Calculated properties

Calculations on neptunium(IV) fluoride (space group C2/c, No. 15) with r2SCAN shifted to the HSE06 gap yield a refractive index n (λ → ∞) of 1.62, a clamped-ion dielectric permittivity ε(∞) of 2.61, a RI at 589 nm of 1.64, a double refraction at long wavelengths of 0.048, a double refraction for 589 nm light of 0.050 and a reciprocal dispersive power of 39.

Calculations on Nb3MoMn2 (space group P4/mmm) with r2SCAN yield an interband imaginary permittivity ε″ at 3 eV of 21 and an interband imaginary permittivity ε″ at 5 eV of 15.

With HSE06, we obtain for LaMnSbO6 (space group P312, No. 149) a calculated bandgap energy of 4.3 eV.

With r2SCAN, we obtain for BaCu2Al3 (space group P6/mmm, No. 191) a closest Cu–Al contact distance of 2.64 Å and a closest Ba–Cu contact distance of 3.27 Å.

Calculations on Ta2Nb (space group I4/mmm) with r2SCAN yield a tantalum electric field gradient (Vzz) of 0.10 ×10²¹ V/m², an EFG asymmetry (Ta) of 0.00, a modulus of the tantalum nuclear quadrupole coupling e²Qq/h of 7.76 MHz, a highest nuclear quadrupole resonance frequency of tantalum of 1.66 MHz, a niobium electric field gradient (Vzz) of -0.21 ×10²¹ V/m² and an EFG asymmetry (Nb) of 0.00.

Calculations on Rb2Mg3CdF12 (space group R-3m, No. 166) with r2SCAN yield a conduction-band density-of-states effective mass of 12 m₀, an effective density of states in the conduction band at 300 K of 9.9e+20 per cm³, a separation between the lowest conduction band and the next one of the same spin of 0.00 eV, a mh of 6.1 m₀, a DOS effective mass m*_DOS (holes) of 9.5 m₀ and a valence band effective density of states Nv at 300 K of 7.4e+20 per cm³.

With r2SCAN, we obtain for ScMg4Cu5 (space group P4/mmm, No. 123) an average Bader charge of Sc of 1.50 e, an average Bader charge of Mg of 1.55 e and an average Bader charge of Cu of -1.54 e.

Calculations on Cu2BS3 (space group Cmc21, No. 36) with r2SCAN yield a Cu-3d N(EF) per eV per Cu atom of 0.82, a B-2p N(EF) per eV per B atom of 0.050 and a S-3p N(EF) per eV per S atom of 0.71.

With r2SCAN+U, we obtain for BaZnCoF6 (space group C2/c, No. 15) an avg. spin mag. moment per Co (own + induced) of 3 Bohr magnetons.

Calculations on bismuth zinc oxyborate (space group Pba2, No. 32) with r2SCAN yield a 6s orbital population per Bi atom (occupied states) of 1.8, a Bi 6s-band center vs. VBM (occupied states) of -8.06 eV, a 6p orbital population per Bi atom (occupied states) of 1.3, a Bi 6p-band center vs. VBM (occupied states) of -3.65 eV, a 3d orbital population per Zn atom (occupied states) of 9.9 and a Zn 3d-band center vs. VBM (occupied states) of -4.27 eV.

With r2SCAN, we obtain for Pb5V3O12F (space group P63/m, No. 176) a density ρ of 6.95 g/cm3.

With r2SCAN, we obtain for BaPdGa (space group P213, No. 198) (remark: metallic, and in good metals electrons carry most of the heat) a B/G of 5.15, a longitudinal wave velocity of 3.12 km/s, a transverse wave speed cT of 1.22 km/s, an average sound velocity of 1.39 km/s, a ΘD of 137 K and a minimum lattice thermal conductivity of 0.34 W/mK.

With r2SCAN, we obtain for Ba2(O2)F6 (space group P-1, No. 2) a modulus of the oxygen nuclear quadrupole coupling e²Qq/h of 8.45 MHz and a highest nuclear quadrupole resonance frequency of oxygen of 2.41 MHz.

With r2SCAN, we obtain for Mg3Ni4As4 (space group Immm, No. 71) a mean Mg Bader volume of 5.8 Å³, a mean Ni Bader volume of 13.5 Å³ and a mean As Bader volume of 23.0 Å³.

With r2SCAN, we obtain for Sc2In3Al (space group Cmmm) a DOS at the Fermi level of 0.48 per eV per atom.

With r2SCAN, we obtain for Hf2SbAs (space group P63/mmc) a closest Hf–As contact distance of 2.66 Å and a closest Hf–Sb contact distance of 2.93 Å.

Calculations on Tl2TiSi3O9 (space group P63/m) with r2SCAN yield a formation energy per atom of -2.7 eV/atom.

Calculations on yttrium selenide fluoride (space group Cmcm, No. 63) with r2SCAN yield a modulus of elasticity in shear of 24.9 GPa, a Young's modulus of 65.6 GPa, a transverse contraction ratio of 0.32, a density ρ of 4.72 g/cm3, a bulk modulus B of 55.0 GPa and a universal anisotropy index A^U of 4.9.

With r2SCAN+rVV10, we obtain for Cs2ThCl6 (space group P-3m1, No. 164) a Cl 3p-band center vs. VBM (occupied states) of -0.95 eV.

Calculations on Dy3Cu3Sb4 (space group I-43d, No. 220) with r2SCAN yield a modulus of the antimony nuclear quadrupole coupling e²Qq/h of 220 MHz and a highest nuclear quadrupole resonance frequency of antimony of 65.9 MHz.

With r2SCAN+rVV10, we obtain for Ca2AuBi (space group P4/mmm) an absorption cross section per unit volume of a small sphere in water from 400 to 700 nm of 38 μm²/μm³ and an absorption cross section per unit volume of a small sphere in water from 700 to 1350 nm of 2.1 μm²/μm³.

Calculations on Zr6CCl14 (space group Cmce, No. 64) with r2SCAN + spin-orbit coupling yield a spin splitting of the valence band of 0.00 meV, a valence-band spin-splitting strength αv of 0.00 eV Å, a SOC-induced conduction-band spin splitting of 0.00 meV and a coefficient α of the linear-in-k spin splitting in the conduction band of 0.00 eV Å.

Calculations on Zr3NiBi (space group P21/m) with r2SCAN yield a shortest Ni–Ni bond length of 2.37 Å, a closest Zr–Ni contact distance of 2.41 Å and a closest Zr–Bi contact distance of 3.00 Å.

Calculations on La7AsN5 (space group Cmcm, No. 63) with HSE06 yield a calculated bandgap energy of 0.0 eV.